Computed values

Calculations on Ni substituting for In (4-fold site) in In3S4 (Fd-3m) (8.33% Ni) with vdW-DF3-opt2 yield a near-Fermi-level density of states (DOS, window half-width ≈ 0.4 eV) of 0.212 states/eV per atom. With r2SCAN, we obtain for a substitutional hafnium impurity (Hf_{Ru}) in ruthenium metal (Ru) (site fraction 1/36) an a-axis length of 2.714 Å, a length of lattice vector c of 4.285 Å, a mean dopant–neighbour distance over the 12 closest atoms of 2.737 Å and a volume change per atom of 1.322 %. Calculations on a neutral vacancy on the aluminum sublattice (V_{Al}) (next to 4 P) in Al3B2P3As2 (R3m) (supercell size: 70 atoms) with optB88-vdW (remark: doubtful: the moment doesn't fit the electron count, so bands are partly filled on this k-mesh) yield a net spin magnetic moment per cell of 0.501 μ_B and a largest single-site spin moment (m_max) of 0.052 μ_B. With HSE06, we obtain for the (100) surface of AgAl (C2/m) (8.2 Å film) (remark: doubtful: it includes the strain energy of another functional's geometry) a surface energy γ of 1.1 J m-2. With r²SCAN+rVV10, we obtain for the (11-20) surface of La2LuScO6 (P3m1) (3.7 Å film) a surface energy γ of 0.9 J m-2. Calculations on a neutral Se vacancy in Ni2Se3 (R-3c) (30-atom cell, Ni-rich) with optB86b-vdW (remark: doubtful: it includes the strain energy of another functional's geometry) yield a formation energy of 1.0 eV. With r²SCAN+D3(BJ)-ATM, we obtain for the (100) facet of Mg4PtCu (I422) (6.4 Å thick layer) a vacuum work function of 3.2 eV. Calculations on Er substituting for Ba (site 1 of 2) in Ba2WO5 (Pnma) (1 in 8) with PBEsol yield a substitution energy E_sub of 0.1 eV. Calculations on the (110) facet of Sc2ZrCo3 (P4/mmm) (8.8 Å thick layer) with r2SCAN yield a surface energy γ of 2.0 J m-2. Calculations on La2OSe2 (Cmc2_1) with HSE06 yield a formation energy from the elements of -2.7 eV/atom. Calculations on the (100) facet of Ti2Te3 (C2/m) (12.0 Å thick layer) with r2SCAN yield a surface energy γ of 0.1 J m-2. Calculations on the (010) facet of CaZnAs (C2/m) (12.6 Å thick layer) with r2SCAN yield an ionization potential (IP) of 3.5 eV. With r2SCAN, we obtain for Sn2Ge5Se2Te5 (Cm) an a-axis length of 7.805 Å, a b-axis length of 4.204 Å and a length of lattice vector c of 24.31 Å. With r2SCAN, we obtain for a cobalt substitutional on palladium (Co_{Pd}) (next to 4 Cr and 8 Pd) in CrPd6Ga (P4/mmm) (site fraction 1/24) (remark: doubtful) a substitution energy E_sub of 0.4 eV. With r²SCAN+SOC, we obtain for a neutral vacancy on the selenium sublattice (V_{Se}) (site 4 of 4) in NaTi5Se8 (C2/m) (supercell size: 28 atoms) a near-Fermi-level density of states (DOS, window half-width ≈ 0.4 eV) of 0.703 states/eV per atom. With r2SCAN, we obtain for the (11-20) facet of Ta2W3Mo4 (P-3m1) (6.7 Å thick layer) a near-Fermi-level density of states (DOS, window half-width ≈ 0.2 eV) of 0.882 states/eV per atom. Calculations on a sheet of Zr2TiSe6 (P-31m) (2-layer) with rVV10 yield a cleaving energy of 0.4 J m-2. Calculations on a neutral vacancy on the zinc sublattice (V_{Zn}) (site 2 of 3) in La2CuZn4Al3 (P-4m2) (30-atom cell, chemical potentials of the pure elements) with r2SCAN yield a formation energy of 1.4 eV. With EAM (force field), we obtain for the (100) facet of Co2NiCu (I-4m2) (3.5 Å thick layer) a surface energy γ of 1.9 J m-2. Calculations on neutral rhodium on the silicon site (Rh_{Si}) in Mg3RhAl3Si2 (P31m) (54-atom cell, chemical potentials of the pure elements) with SevenNet-l3i5 (machine-learned potential) yield a formation energy of -1.1 eV. With BEEF-vdW, we obtain for a neutral C interstitial in Ir3Cu (C2/m) (36-atom cell, Ir-rich) (remark: doubtful: it includes the strain energy of another functional's geometry) a formation energy of 2.2 eV. Calculations on an indium substitutional on magnesium (In_{Mg}) (site 2 of 2) in Mg2ZnS3 (Cc) (site fraction 1/12) with WC (remark: doubtful: the moment doesn't fit the electron count, so bands are partly filled on this k-mesh) yield a net spin magnetic moment per cell of 0.885 μ_B and a largest single-site spin moment (m_max) of 0.163 μ_B. Calculations on BaSrPdGa (R3m) with rev-vdW-DF2 (remark: doubtful: it includes the strain energy of another functional's geometry) yield a formation energy from the elements of -0.5 eV/atom. Calculations on a neutral vacancy on the tantalum sublattice (V_{Ta}) (8-fold site) in Ta4Mn5Al (P4/mmm) (supercell size: 40 atoms) with r2SCAN yield a near-Fermi-level density of states (DOS, window half-width ≈ 0.4 eV) of 0.598 states/eV per atom, a DOS spin polarization near E_F of -27.79 %, a net spin magnetic moment per cell of 17.74 μ_B and a largest single-site spin moment (m_max) of 2.716 μ_B.